r²SCAN run on InGaZnO4 (amorphous, quench rate = 3 K/ps), O atom (bonded to 2 Ga and 1 Zn; 2.49 Å from the defect) at interstitial H (charge -1; as a hydroxyl; nearest metals Ga at 2.4 Å, Zn at 2.5 Å, Zn at 2.9 Å, Zn at 2.9 Å and Ga at 3.1 Å) (remark: such values missed their lab check; a learned potential made the glass; metals trap two of the electrons, and in HSE06 such forms are almost never as stable as charge +1) finished: quadrupole coupling C_Q of ¹⁷O = 4.38 MHz, field-gradient asymmetry η = 0.40